DFT results

DFT-r2SCAN predicts that a (001) slab of monoclinic Sn2Au2Pd (No. 15) (6.6 Å thin film) has a theoretical bandgap energy of 0.00 eV.
DFT-PBEsol predicts that neutral C in an interstitial position (C(i)) in tetragonal Ga3Ir4Mn (No. 139) (supercell of 32 atoms) has a density of states within about 0.4 eV of the Fermi energy of 0.384 states/eV per atom, a spin polarization near E_F of 40.04 %, a total magnetic moment per cell of 15.72 Bohr magnetons and a largest local magnetic moment (spin contribution) of 3.388 Bohr magnetons.
DFT-r2SCAN predicts that neutral B in an interstitial position (B(i)) in tetragonal Al3CuRu2 (No. 129) (supercell of 24 atoms) has a largest host-atom relaxation distance of 0.426 Å.
DFT-PBEsol predicts that a (110) slab of tetragonal CuNi4 (No. 87) (3.9 Å thin film) has a net spin moment of 0.55 μ_B/atom.
MACE-MPA-0 (machine-learned potential) gives tetragonal AuCo4Ru4 (No. 139) a bulk modulus K of 215 GPa.
DFT-PBEsol gives the (001) surface of V8AlGe2 (C2/m) (16.8 Å film) a density of states within about 0.2 eV of the Fermi energy of 0.933 states/eV per atom.
DFT-r2SCAN gives a (100) slab of tetragonal Pd2Nb5 (No. 139) (6.6 Å thin film) a theoretical bandgap energy of 0.00 eV.
optB88-vdW gives W substituting for Ag (WAg) in orthorhombic AgCNS (on 1 of 8 sublattice sites) (remark: doubtful: it includes the strain energy of another functional's geometry) a substitution energy E_sub of 3.68 eV.
DFT-r2SCAN predicts that As substituting for Te (site 2 of 5) in Sb4STe5 (Pm) (1 in 20) (remark: doubtful: it includes the strain energy of another functional's geometry) has a substitution energy E_sub of 0.61 eV.
HISS+SOC gives a (110) slab of cubic GaAuZr (No. 216) (17.6 Å thin film) a work function Φ of 4.07 eV.
DFT-HSE06 predicts that Au substituting for Pt (AuPt) in rhombohedral AlPtCoTi (No. 160) (on 1 of 8 sublattice sites) has a theoretical largest energy gap near the Fermi level of 0.400 eV and a theoretical gap between the highest occupied and lowest unoccupied levels of 0.000 eV.
HLE16 gives neutral antisite Cl on the As sublattice (ClAs) (site 1 of 2) in monoclinic Ba4As2ClI (No. 10) (supercell of 32 atoms) a theoretical largest energy gap near the Fermi level of 1.955 eV and a theoretical gap between the highest occupied and lowest unoccupied levels of 0.000 eV.
DFT-PBEsol gives the (10-10) surface of MnFeAs (P-62m) (5.4 Å film) a density of states within about 0.2 eV of the Fermi energy of 0.984 states/eV per atom, a spin polarization near E_F of -34.65 % and a largest local magnetic moment (spin contribution) of 3.308 Bohr magnetons.
DFT-r2SCAN gives La2Zn2Al3 (Cmcm) a density of states within about 0.4 eV of the Fermi energy of 0.519 states/eV per atom.
DFT-r2SCAN predicts that a neutral vacancy on the B sublattice (VB) (6-fold site) in hexagonal IrB3 (No. 187) (supercell of 72 atoms) has a density of states within about 0.4 eV of the Fermi energy of 0.384 states/eV per atom.
PET-OMat-S (machine-learned potential) predicts that a (10-10) slab of hexagonal Ga3NiY3Si2 (No. 189) (11.8 Å thin film) has a surface energy γ of 1.03 J/m².
DFT-r2SCAN gives orthorhombic InGd3O6 (No. 36) a largest local magnetic moment (spin contribution) of 6.750 Bohr magnetons.
DFT-HSE06 predicts that C substituting for B (CB) in cubic CsB3H3 (No. 225) (on 1 of 24 sublattice sites) (remark: doubtful: it includes the strain energy of another functional's geometry) has a substitution energy E_sub of 3.17 eV.
DFT-HSE06 gives a (11-20) slab of trigonal MoWNb2C4 (No. 156) (5.9 Å thin film) a theoretical bandgap energy of 0.00 eV.
DFT-r2SCAN predicts that a (11-20) slab of rhombohedral ZnCoIr2 (No. 160) (6.7 Å thin film) has a theoretical bandgap energy of 0.00 eV.
DFT-r2SCAN predicts that MoGaO3 (C2/c) (remark: not the ground state) has a cell length a of 10.80 Å, a length of lattice vector b of 9.155 Å, a lattice parameter c of 5.714 Å, a density of 5.481 g cm⁻³, a mean NN distance of 1.882 Å and a conventional unit cell angle β of 113.6 deg.
GFN1-xTB (tight binding) predicts that monoclinic Al4GaAs4Sb (No. 8) has a cell volume per atom of 22.7 Å³ per atom.
DFT-PBEsol predicts that P substituting for O in a sheet of HPbOI (25% P) (remark: doubtful) has a work function Φ of 4.58 eV.
PET-OMat-S (machine-learned potential) gives neutral antisite Mg on the Pd sublattice (MgPd) (next to 6 Au, 2 Mg and 4 Pd) in monoclinic Au5Pd5Mg2 (No. 12) (36-atom supercell, elemental reference states) a ΔE_f of -1.12 eV.
DFT-HSE06 gives UBi2O6 (P-3m1) a theoretical minimum vertical band gap of 3.255 eV.
DFT-PBEsol gives a neutral Sc vacancy in MgScGa (P31m) (27-atom cell) a density of states within about 0.4 eV of the Fermi energy of 0.507 states/eV per atom.
LAK predicts that neutral antisite Ti on the Cr sublattice (TiCr) in cubic Cr4TaTi (No. 216) (supercell of 24 atoms) has a density of states within about 0.4 eV of the Fermi energy of 0.520 states/eV per atom.
DFT-r2SCAN predicts that orthorhombic AlPd4La (No. 65) has a cell length a of 5.640 Å, a length of lattice vector b of 8.722 Å and a lattice parameter c of 4.431 Å.
DFT-PBEsol predicts that a (110) slab of tetragonal Ga2PBi (No. 122) (10.4 Å thin film) has a surface energy γ of 0.57 J/m².
DFT-HSE06 predicts that a (11-20) slab of trigonal NiPt2Ti3Ge3 (No. 156) (4.1 Å thin film) (remark: doubtful: it includes the strain energy of another functional's geometry) has a surface energy γ of 2.01 J/m².
DFT-HSE06 gives a (100) slab of orthorhombic Zn3Cu2 (No. 43) (8.7 Å thin film) a density of states within about 0.2 eV of the Fermi energy of 0.259 states/eV per atom.
r²SCAN+D3(BJ) gives monoclinic In6Si6PTe17 (No. 8) a cell length a of 16.00 Å, a length of lattice vector b of 12.17 Å and a lattice parameter c of 10.06 Å.